crystal; system; method; remark; segregation energy relative to the same defect in bulk Si (negative = favorable) [eV]
diffusion of the pair of substitutional As and a vacancy on Si sites along the Σ5 (210)[001] symmetric tilt grain boundary in diamond-cubic Si; charge state 0; DFT-HSE06; not checked against measurements; -1.27